First-principles data

With rev-vdW-DF2 on r2SCAN+rVV10 geometries, we obtain for the reaction P=O + H2O → P(OH)-OH of one molecule with one P=O bond in amorphous phosphosilicate with a 1:8 phosphorus-to-silicon atom ratio (represented by Si32P4O74) (lowest-lying among such bonds considered) (remark: the same calculation in r2SCAN+rVV10 missed its lab check on reaction energies; the glass is a bond-switching model) a reaction energy (from the free gas and the empty glass, negative if favourable) of -0.05 eV.

Calculations on the H-transfer step from adsorbed CH2CHCCH to the Ir(211) surface, CH2CHCCH* → CHCHCCH* + H* with rev-vdW-DF2 (remark: not checked against measurements) yield a reaction energy (each species adsorbed separately) of -0.20 eV.